Task: estimate the DFT (r2SCAN) result for cubic ZrPdCuIn in P-43m (remark: doubtful).
Answer: configurational energy (F-43m ordering taken as zero) 0.886 meV/atom

Task: estimate the LAK result for VCoGe in P42/mmc (remark: doubtful: it includes the strain energy of another functional's geometry).
Answer: configurational energy (F-43m ordering taken as zero) 286.8 meV/atom

Q: What does RPA@PBEsol give for TiFeCoSi in P42/mmc (remark: doubtful: it includes the strain energy of another functional's geometry)?
A: The configurational energy (F-43m ordering taken as zero) is 96.91 meV/atom.

Q: What does MS0 give for tetragonal LiNbCoAl in P4$_{2}$/mmc (remark: doubtful: it includes the strain energy of another functional's geometry)?
A: The configurational energy (F-43m ordering taken as zero) is 153.2 meV/atom.